Simulation summary

formula	system	functional	remark	result
densified form of amorphous SiO2	one H2O molecule, at one cell's bottleneck, in a ring of 6 Si and 6 O atoms, centred 2.13 Å from the nearest atom of the undisturbed glass, closest contact H to O 1.92 Å, at the transition state	r2SCAN+rVV10	the glass is a bond-switching model	7th highest guest harmonic frequency in the frozen-host approximation 400 cm^-1; 8th highest guest harmonic frequency in the frozen-host approximation 310 cm^-1
OSG (SiCOH) with two methyl groups per three Si atoms (modeled as Si27C18O45H54)	one CO molecule, at one cell's bottleneck, centred 1.86 Å from the nearest atom of the undisturbed glass, closest contact C to H 2.44 Å, at the transition state	r2SCAN+rVV10	the glass is a bond-switching model	ω_harm of the guest (highest mode, fixed host) 2170 cm^-1; harmonic wavenumber ν̃ of the 2nd highest guest mode in a rigid glass matrix 170 cm^-1; ω_harm of the guest (3rd highest mode, fixed host) 120 cm^-1; 4th highest guest harmonic frequency in the frozen-host approximation 120 cm^-1; 5th highest guest harmonic frequency in the frozen-host approximation 110 cm^-1